{"compound": "Be1 Ca2 N2", "space_group": "I4/mmm", "system": "carbon substitutional on nitrogen, 1 of 10 replaced", "method": "DFT-HSE06", "computed maximum bandgap in the neighbourhood of the Fermi energy [eV]": 1.050, "computed energy gap between occupied and unoccupied states [eV]": 0.000, "total spin magnetic moment of the cell [μ_B]": 1, "max. atomic spin moment ms [μ_B]": 0.347}
{"compound": "K1 S2 Sc1", "space_group": "R-3m", "system": "(11-20) facet, 3.8 Å thick layer", "method": "DFT (LDA)", "remark": "doubtful: it includes the strain energy of another functional's geometry", "γ_surf [J m-2]": 0.6}
{"compound": "ilmenite-type CuVO3", "space_group": "R-3", "system": "lead substitutional on vanadium, 1 of 8 replaced", "method": "DFT (LDA)", "total spin magnetic moment of the cell [μ_B]": 1, "max. atomic spin moment ms [μ_B]": 0.148}
{"compound": "As3 Ga4 In3 P4", "space_group": "R3m", "system": "neutral indium-site vacancy (next to 3 As and 1 P), pure-element reservoirs, 42-atom supercell", "method": "DFT-PBEsol", "remark": "doubtful: it relaxed to a cell whose proportions differ from the given one's by over 8%", "defect formation enthalpy ΔHf [eV]": 2.4}